r2SCAN+D3(BJ)-ATM run on AuAlSe2 (I-42d, #122) (remark: without LO-TO splitting) finished: highest-frequency Γ mode without LO–TO splitting = 355 1/cm
DFT-LDA run on WAlS4 (P21/c, #14) finished: density of states within about 0.4 eV of the Fermi energy = 0.439 states/eV per atom
rigid-ion Morse (force field) run on Sr2GeO4 (P21/m) finished: V/N = 16.8 Å³ per atom
GGA-PBEsol run on Co2TiSi2 (I4/mmm), on the lattice of Co2HfSi2 finished: ρ(300 K) = 20.8 uOhm cm